Calculated properties

Ir₄Zn₅Ga (space group No. 12) was studied in r2SCAN meta-GGA, where its electronic density of states at the Fermi level N(EF) equals 0.23 per eV per atom.

Within r2SCAN meta-GGA, Y (space group No. 42) is found to have an electronic density of states at the Fermi level N(EF) of 1.10 per eV per atom.